r2SCAN meta-GGA run on orthorhombic Ca₃Ag₃In₈ [Immm] finished: unscreened plasma energy of free electrons = 4.12 eV, least unscreened plasma energy over polarisations = 3.55 eV, lowest plasmon = 10.81 eV, plasmonic quality −ε1/ε2 at 633 nm = 0.20, sunlight absorbed by an opaque piece = 35 %, daylight through a 10 nm film = 17 %